Simulation summary

compound, symmetry, case, functional, remark, result, expt.
orthorhombic InKSe, Cmcm, -, PET-MAD-S 1.6 (machine-learned potential), -, bulk modulus 27 GPa, -
CsAlSeS, Ama2, -0.5% uniaxial strain along [001], PBEsol, without LO-TO splitting, top optical phonon 493 cm⁻¹, -
VNi2Al3, P4/mmm, -, HSE06, -, density of states within about 0.4 eV of the Fermi level 0.325 states/eV per atom, -
hexagonal Na3P, P63/mmc, -, SCAN, -, computed band gap 0.98 eV, -
rhombohedral BiBr6Li2Tl, R-3, -, GAM, -, energy of formation -1.17 eV per atom, -
monoclinic BaMg2O5Sr2, C2/m, -, TM, -, computed smallest direct gap 3.112 eV, -
monoclinic PtSeTe, C2/m, "[010], [001] shear strain component = +0.75%", HSE06+D3(BJ), -, density of states within about 0.2 eV of the Fermi level 0.269 states/eV per atom; energy relative to the unstrained cell 0.266 meV/atom; shear stress 0.529 GPa, -
cubic Cu2GaTi, Fm-3m, at the lattice parameters of TiCu2Al, r2SCAN-L, -, density of states within about 0.2 eV of the Fermi level 0.422 states/eV per atom; mean Fermi velocity 4.929 10⁵ m/s, -
monoclinic Al2O7Si2, C2/m, -, HSE06+BSE, -, binding energy of the lowest direct exciton 0.734 eV; energy of the lowest bright exciton 6.631 eV; refractive index at 589 nm with excitons 1.720, "Al2O7Si2 (high-pressure phase): refractive index = 1.757 (at 589 nm, mean index, synthesised above about 100 kbar, possible OH content)"
hexagonal Cu3Ir2Pt, P-6m2, -, rev-vdW-DF2, -, density of states within about 0.2 eV of the Fermi level 1.095 states/eV per atom, -
triclinic Ca2GeO10PbZr2, P1, -, EV93, -, mean electronic relative permittivity 4.323; long-wavelength refractive index (mean over directions) 2.079, -
monoclinic Ca2Cu4SeTe3, Cm, under 1.5 GPa pressure, SevenNet-l3i5 (machine-learned potential), -, lowest optical phonon at the zone centre (negative if imaginary) 30.81 cm⁻¹, -
cubic Cs2F6KW, Fm-3m, -, PBEsol, -, computed band gap 0.00 eV, -
delafossite YCuO2, R-3m, -, PBEsol, -, shear modulus (Hill average) 35.09 GPa; Young's modulus (Hill average) 96.42 GPa; elastic constant C11 189.2 GPa; elastic constant C12 68.43 GPa; elastic constant C13 94.68 GPa; elastic constant C33 288.4 GPa, -
BeZnCd4Se6, Cm, -, GW (G₀W₀@r2SCAN), -, computed band gap 2.17 eV, -
tetragonal Hf2MgNSc, P4/mmm, -, HSE06, -, computed band gap 0.00 eV, -